According to PBEsol, the band of the bend of OH bonded to Si (mixed with the Si-O stretch of OH bonded to Si; the 2nd highest in wavenumber of 3 such; one mode per cell) at the reacting site before the step Sn-O-H* + HfCl4 → Sn-O-HfCl3* + HCl (earlier: SnCl4 binds at O-H and loses Cl as HCl, then H2O replaces the grafted group's Cl with OH, releasing HCl (three times)) on α-cristobalite SiO₂(101) surface with 4.9 single silanol groups per nm² (1.6 nm² surface cell) (remark: not checked against measurements; rough, from few k-points) has an absolute IR intensity A per cell (E ∥ surface, both directions summed) of 86 km/mol.
According to r²SCAN ΔSCF on r²SCAN+rVV10 geometries, a C atom (in C12H33HfN4; bonded to 2 H, N and C; one of 4 alike) of reacted Hf(NEtMe)4 (turned into C12H33HfN4 (with H from the slab, on Hf and O)) on hydroxyl-covered m-HfO₂(-111) with terminal OH at 2.3/nm², bridging OH at 2.3/nm² and H₂O at 2.3/nm² (coverage = 0.76/nm2) (remark: not checked against measurements; other products may be lower) has a C 1s BE shift from C with 2 H, N and C as bonded neighbors in TEMAH vapor of -0.34 eV, a C 1s initial-state shift vs. C bonded to 2 H, N and C in gas-phase Hf(NEtMe)4 of 0.47 eV and a final-state part of the C 1s CLS vs. C bonded to 2 H, N and C in gas-phase TEMAH of -0.81 eV.